gaseous AsH2(OtBu) (name: (tert-butoxy)arsine) was studied in binary-encounter-Bethe (BEB) theory on G0W0 levels//ωB97X-D3(BJ) (remark: not checked against measurements), where its total electron-impact ionization cross section at 70 eV equals 18.0 Å², its total electron-impact ionization cross section at 100 eV equals 17.4 Å², its total electron-impact ionization cross section at 200 eV equals 13.7 Å², its total electron-impact ionization cross section at 500 eV equals 7.98 Å² and its total electron-impact ionization cross section at 1000 eV equals 4.82 Å².